diffusion of the pair of substitutional Cl and a vacancy on N sites along the (10-12) twin boundary in WC-type TaN by DFT (r2SCAN) (remark: not checked against measurements) => ΔE_m ([1-210]) 3.32 eV, ΔE_m ([10-1-1]) 5.14 eV
cubic scandium oxide, Ar_i migration, path: the lowest for long-range travel, charge 0 by DFT (PBEsol) (remark: not checked against measurements) => migration barrier 2.55 eV, pressure derivative of the migration barrier, dE_m/dP 1.5 Å^3, strain derivative of the migration barrier for biaxial strain in the (001) plane (tensile positive), minimum over orientations -93 meV/%, strain derivative of the migration barrier for biaxial strain in the (001) plane (tensile positive), maximum over orientations 81 meV/%, smallest signed change in migration barrier per unit tensile strain over all orientations, uniaxial stress along [110] -81 meV/%, maximum strain derivative of the migration barrier over orientations, uniaxial stress along [110] (tensile strain positive) 93 meV/%
niobium disilicide [#180], Cu diffusing by the vacancy mechanism, Nb-site substitutional–vacancy pair, vacancy also on the Nb site by optB86b-vdW on r²SCAN geometries (remark: not checked against measurements; an upper bound; activation energies built on it missed their lab check) => 3D migration barrier 4.29 eV, maximum saddle-point energy of the dopant-moving jumps, with the lowest dopant–vacancy pair as zero 3.97 eV
magnesium oxide, V_O-mediated F_O diffusion, path: the lowest for long-range travel, charge +3 by hybrid DFT (HSE06) (remark: the pair may not be bound; not checked against measurements) => migration barrier 1.56 eV, pressure derivative of the migration barrier, dE_m/dP 5.8 Å^3, strain derivative of the migration barrier for biaxial strain in the (001) plane (tensile positive), minimum over orientations -88 meV/%, strain derivative of the migration barrier for biaxial strain in the (001) plane (tensile positive), maximum over orientations -72 meV/%, smallest signed change in migration barrier per unit tensile strain over all orientations, uniaxial stress along [110] -114 meV/%, maximum strain derivative of the migration barrier over orientations, uniaxial stress along [110] (tensile strain positive) 45 meV/%
RhAl [Pm-3m], Pt migration by the vacancy mechanism, on Al's site, paired with a vacancy of Al by DFT (r2SCAN) (remark: not checked against measurements; an upper bound; activation energies built on it missed their lab check) => 3D migration barrier 2.54 eV, maximum saddle-point energy of the dopant-moving jumps, with the lowest dopant–vacancy pair as zero 1.58 eV
ZrSi2 [Cmcm], Al migration by the vacancy mechanism, on Si's site, paired with a vacancy of Si, axes c < a < b by PBEsol on r²SCAN geometries (remark: not checked against measurements; activation energies built on it missed their lab check) => migration barrier E_m (∥ [001]) 1.16 eV, in-plane (010) migration barrier, upper bound 1.17 eV, upper bound on the migration barrier for three-dimensional diffusion 2.01 eV, maximum saddle-point energy of the dopant-moving jumps, with the lowest dopant–vacancy pair as zero 0.85 eV
tungsten carbide [#187], In diffusing by the vacancy mechanism, C-site substitutional–vacancy pair, vacancy also on the C site by PBEsol on r²SCAN geometries (remark: not checked against measurements; an upper bound; activation energies built on it missed their lab check) => activation energy for migration within the (001) plane 3.19 eV, upper bound on the migration barrier for three-dimensional diffusion 5.23 eV, maximum saddle-point energy of the dopant-moving jumps, with the lowest dopant–vacancy pair as zero 2.34 eV
diffusion of the pair of substitutional Sn and a vacancy on Si sites along the (114)[1-10] symmetric tilt grain boundary in C11b MoSi2 by RPBE (remark: not checked against measurements) => ΔE_m ([1-10]) 3.07 eV, ΔE_m ([22-1]) 3.88 eV, lowest-direction migration energy relative to bulk 2.27 eV
divanadium nitride [#162], Zn_i migration by optB86b-vdW on r²SCAN geometries (remark: not checked against measurements) => activation energy for migration within the (001) plane 1.19 eV, 3D migration barrier 2.47 eV, formation energy of the highest transition state for Zn migration, referenced to bulk Zn 6.30 eV
Ni2Si [Pnma], Mo migration by the vacancy mechanism, on Ni's site, paired with a vacancy of Ni, axes b < a < c by DFT (r2SCAN) (remark: not checked against measurements; activation energies built on it missed their lab check) => migration barrier E_m (∥ [010]) 1.86 eV, upper bound on the migration barrier for three-dimensional diffusion 2.39 eV, maximum saddle-point energy of the dopant-moving jumps, with the lowest dopant–vacancy pair as zero 1.58 eV
diffusion of the interstitial C along the (114)[1-10] symmetric tilt grain boundary in C11b WSi2 by DFT (PBEsol) (remark: not checked against measurements) => ΔE_m ([1-10]) 1.60 eV, ΔE_m ([22-1]) 1.60 eV, lowest-direction migration energy relative to bulk 0.68 eV, migration barrier in the easiest direction minus the bulk's, plus the segregation energy -2.04 eV
trinickel silicide [#221], Fe_i migration by optB86b-vdW on r²SCAN geometries (remark: not checked against measurements) => activation energy for migration within the (001) plane 0.28 eV, 3D migration barrier 1.22 eV, formation energy of the highest transition state for Fe migration, referenced to bulk Fe 4.14 eV, E_int − E_min, with E_int for the true interstitial and E_min for the lowest-energy form, on a host site 0.13 eV, diffusion barrier between interstitial sites, excluding paths that rest on a host atom's site 0.99 eV